DFT results

crystal	symmetry	case	method	remark	result
PdPtGe	P63mc	-	HISS	-	volume 15.6 A^3/atom
Mo3Ru intermetallic	P4/mmm, No. 123	-	AM05	-	volume 14.9 A^3/atom
Cu2Ga2STe3	C2, No. 5	-	PBEsol	-	E_form -0.31 eV per atom
Co2GeLaSi	I4mm, No. 107	-	r²SCAN+SOC	-	DOS near EF (about ±0.2 eV) 0.656 states/eV per atom
zirconium cobalt bismuth antimonide (Zr2Co2BiSb)	P-4m2, No. 115	periodic 2/2 multilayer	evGW0@r²SCAN	-	calculated band-gap energy 1.06 eV
indium gallium aluminum phosphide (InGaAl4P6)	P3m1, No. 156	(0001) biaxial strain, ε = -3%	r²SCAN	-	energy difference ΔE with respect to the unstrained lattice 23.95 meV/atom; average in-plane stress (tensile positive) -6.240 GPa
HfCuAg3Zn intermetallic	R3m, No. 160	-	r²SCAN	-	minimum optical phonon frequency ω_min at the Γ point (imaginary modes negative) -41.90 cm⁻¹
lithium yttrium telluride (LiYTe2)	P3m1, No. 156	-	PET-MAD-S 1.6 (machine-learned potential)	-	volume 31.5 A^3/atom
AgCu intermetallic	Pmma, No. 51	-	EAM (force field)	without LO-TO splitting	highest phonon wavenumber at q = 0 (without LO–TO splitting) 204 cm⁻¹
lithium tin lead bromide (Li2SnPbBr6)	Pm, No. 6	-	r²SCAN	-	electron effective mass m* 0.59 m0
TiNbMoZn intermetallic	P4mm, No. 99	-	HSE06	without LO-TO splitting	highest phonon wavenumber at q = 0 (without LO–TO splitting) 278 cm⁻¹
Ba2Cu3AgO4	C2/m	at 1.5 GPa	MVS	-	calculated smallest valence-to-conduction band gap at the same k-point 1.850 eV
AuInBi intermetallic	P63mc, No. 186	-	r²SCAN	-	volume 26.7 A^3/atom
ZnV2O6	Amm2	+2% biaxial strain in the (001) plane, other dimensions held	EV93	-	mean high-frequency relative permittivity 3.884; directionally averaged long-wavelength refractive index 1.971
LaNRu2Si2	I4/mmm, No. 139	-	SevenNet-l3i5 (machine-learned potential)	-	minimum optical phonon frequency ω_min at the Γ point (imaginary modes negative) -98.58 cm⁻¹
BeZn2S2Se	I-4m2	-	PBEsol	-	electron effective mass m* 0.19 m0
Ge4Se4SnTe	R3m, No. 160	-	LDA	-	E_form -0.21 eV per atom
Ga3P2As	P3m1	-1.5% biaxial strain in the (0001) plane	GW (G0W0 from PBE)	-	calculated band-gap energy 1.69 eV
As4Ga5InNP	Pmm2, No. 25	-	SG4	-	E_form -0.22 eV per atom
ordered TiIn0.5Al1.5	Cmmm, No. 65	-	PET-OMat-S (machine-learned potential)	-	G_VRH 61.52 GPa; Young's modulus (Voigt–Reuss–Hill average) 152.2 GPa; Poisson's ratio (Voigt–Reuss–Hill average) 0.237; aggregate compressional wave velocity VP 6.163 km s⁻¹; speed of sound (shear waves, polycrystal) 3.617 km s⁻¹; Debye temperature derived from elastic moduli 462.9 K
aluminum bismuth oxide (AlBiO3)	C2/m, No. 12	(001) biaxial strain, ε = +2%	PBEsol	-	minimum optical phonon frequency ω_min at the Γ point (imaginary modes negative) 66.34 cm⁻¹
Pt2CdCu	P4mm	on the lattice of Pt2AuCu	PBEsol	-	resistivity–mean free path product in the basal plane 7.295 10⁻¹⁶ Ω m²; (ρλ)_c 12.05 10⁻¹⁶ Ω m²
barium zirconium niobium oxide (Ba2ZrNbO6)	Fm-3m, No. 225	-	PBEsol	-	volume 14.1 A^3/atom
Ru5Al	P-6m2	-	rev-vdW-DF2	-	calculated band-gap energy 0.00 eV